We ran r2SCAN on molybdenum-doped β-Ga2O3 (C2/m) at a doping level of 6.3×10²⁰ cm⁻³ (1.67% of the gallium sites) (ordered neutral dopants, site CN = 6 (O neighbors), undoped-host lattice (r2SCAN), w/o SOC) (remark: not checked against measurements) and found that its mean energy of the minority-spin Mo d level in the conduction band (above the valence band edge) is 5.47 eV, its bottom of the minority-spin Mo d level in the conduction band (above the valence band edge) is 5.14 eV, its top of the minority-spin Mo d level in the conduction band (above the valence band edge) is 5.72 eV, its occupancy of the minority-spin Mo d resonance in the conduction band is 0.0 % and its share on Mo of the minority-spin Mo d level in the conduction band is 60 %. We ran r2SCAN on β-Ga2O3 (space group C2/m) doped with 3.2×10²¹ cm⁻³ Mo (8.33% substitution on the Ga sublattice) (ordered neutral dopants, site CN = 6 (O neighbors), undoped-host lattice (r2SCAN), w/o SOC) (remark: not checked against measurements) and found that its mean energy of the minority-spin Mo d level in the conduction band (above the valence band edge) is 5.57 eV, its bottom of the minority-spin Mo d level in the conduction band (above the valence band edge) is 5.14 eV, its top of the minority-spin Mo d level in the conduction band (above the valence band edge) is 5.99 eV, its occupancy of the minority-spin Mo d resonance in the conduction band is 0.0 % and its share on Mo of the minority-spin Mo d level in the conduction band is 74 %.